First-principles data

With r2SCAN+rVV10, we obtain for Ge1 H1 K1 [P21/m] a specific heat at constant volume at 298 K of 0.491 J/g·K.
Calculations on Sr3(BO3)2 [R-3c] with DFT-r2SCAN yield a specific heat at constant volume at 298 K of 0.502 J/g·K.
Calculations on molybdenum dioxydifluoride (MoO2F2) [Cmcm] with r2SCAN+rVV10 yield a specific heat at constant volume at 298 K of 0.559 J/g·K.
Calculations on Zn2TeO5 [C2/c] with DFT-r2SCAN yield a specific heat at constant volume at 298 K of 0.448 J/g·K.